[r2SCAN with HSE06's shift] amorphous Hf–Mg–O (28.6 at.% Hf, 7.1 at.% Mg and 64.3 at.% O) (remark: a learned potential made the glass): theoretical Tauc band gap = 5.60 eV, refractive index at 633 nm = 2.049
[r2SCAN with HSE06's shift] amorphous Ge25Sb20As18S37 (remark: a learned potential made the glass; this method failed a lab check: Tauc gap, between like materials): theoretical Tauc band gap = 0.763 eV